Computed values

We ran r2SCAN ΔSCF on r2SCAN+rVV10 geometries on a Cl atom (bonded to Ta; Cl-Ta 2.32 Å; one of 4 alike) of intact adsorbed TaCl5 on SiO2(101) (α-cristobalite, OSiMe3: 2.4 nm⁻², OH: 2.4 nm⁻²) (coverage = 0.61/nm2) (remark: its lab check passed, but had no case like this; one of several forms of this termination) and found that its Cl 2p3/2 BE (vs. E_vac of the adsorbate-free surface, one-point calibration to experiment) is 203.93 eV. When a Cl atom (bonded to Si of the surface) of reacted SOCl2 (split into ClOS (on Si) and Cl (on Si)) on H/Si(100)-(2×1) (1 ML, one H per dimer atom) (coverage = 0.85/nm2) is calculated with HSE06 ΔSCF on r2SCAN+rVV10 geometries (remark: its lab check passed, but had no case like this; other products may be lower), the Cl 2p3/2 BE (vs. E_vac of the adsorbate-free surface, one-point calibration to experiment) is 203.95 eV. We ran r2SCAN ΔSCF on r2SCAN+rVV10 geometries on a Cl atom (in Cl3MoO; bonded to Mo, and to Hf of the surface; Cl-Mo 2.56 Å, Cl-surface Hf 2.62 Å) of the adsorbed product of the step O-H* + MoOCl4 → O-MoOCl3* + HCl on hydroxylated monoclinic HfO2(-111), with 2.3 terminal OH and 2.3 bridging OH per nm² (coverage 0.76 per nm²) (remark: its lab check passed, but had no case like this; the product may have lower forms) and found that its Cl 2p3/2 BE (vs. E_vac of the adsorbate-free surface, one-point calibration to experiment) is 203.53 eV. When a Cl atom (bonded to Al, and to Al of the surface) of intact adsorbed AlMe2Cl on clean a-Al2O3 slab (coverage = 0.90/nm2) is calculated with HSE06 ΔSCF on r2SCAN+rVV10 geometries (remark: its lab check passed, but had no case like this; one small patch, and a learned potential made the glass; at best metastable, as a reacted form is lower), the Cl 2p3/2 BE (vs. E_vac of the adsorbate-free surface, one-point calibration to experiment) is 205.44 eV. When a Cl atom (in Cl2Ge; bonded to Ge) of reacted GeCl4 (split into Cl3Ge (on Ni and Si) and Cl (on Si)) on clean (010)-oriented NiSi surface (Pnma convention, b shorter than a and c) (coverage = 0.89/nm2) is calculated with PBEsol ΔSCF on r2SCAN+rVV10 geometries (remark: its lab check passed, but had no case like this; the thin slab distorts; the surface is metastable, as it has a lower form; other products may be lower; a charge-transfer final state, so the main line may lie higher), the EB(Cl 2p3/2) (EF = 0, calibrated to one experimental line) is 198.73 eV. When a Cl atom (bonded to Si; one of 2 alike) of intact adsorbed Si(nPr)Cl3 on Ru(0001) surface with a 1/4 ML p(2×2) oxygen adlayer in hcp hollow sites (coverage = 0.99/nm2) is calculated with PBEsol ΔSCF on r2SCAN+rVV10 geometries (remark: its lab check passed, but had no case like this; at best metastable, as a reacted form is lower; the hole is probably overscreened in this small cell; a charge-transfer final state, so the main line may lie higher), the EB(Cl 2p3/2) (EF = 0, calibrated to one experimental line) is 200.24 eV. We ran r2SCAN ΔSCF on r2SCAN+rVV10 geometries on a Cl atom (bonded to H, and to Mo of the surface) of intact adsorbed HCl on adsorbate-free Mo (110) facet (coverage = 0.89/nm2) (remark: at best metastable, as a reacted form is lower) and found that its EB(Cl 2p3/2) (EF = 0, calibrated to one experimental line) is 200.76 eV. When a Cl atom (bonded to Mo, and to Zn of the surface) of intact adsorbed MoO2Cl2 on clean a-InGaZnO4 slab (coverage = 0.86/nm2) is calculated with PBEsol ΔSCF on r2SCAN+rVV10 geometries (remark: its lab check passed, but had no case like this; one small patch, and a learned potential made the glass; partly dissociated, with a bond stretched by over 18%; at best metastable, as a reacted form is lower), the Cl 2p3/2 BE (vs. E_vac of the adsorbate-free surface, one-point calibration to experiment) is 205.29 eV.